Calculated properties

Crystal	Space group	Functional	Volume [Å³/atom]
La3Rh2ZnGa2	Imm2	PET-OMat-S (machine-learned potential)	23.6